DFT results

ordered ZnSe0.25S0.75 (space group P-43m, No. 215), Pd_Zn center, alloy with ordered site occupancies by DD-RSH-CAM -> shortest Pd–S bond length, q = -2 2.38 angstrom, Δr(Pd) from the lattice site, q = -2 0.87 angstrom